{"formula": "Sr4PbTeSe4", "sg": "I4/m, no. 87", "xc": "PBEsol", "atomic volume [Å³ per atom]": 30.7}
{"formula": "In3PAsSb", "sg": "C2221, no. 20", "xc": "PBE0+SOC", "atomic volume [Å³ per atom]": 29.4}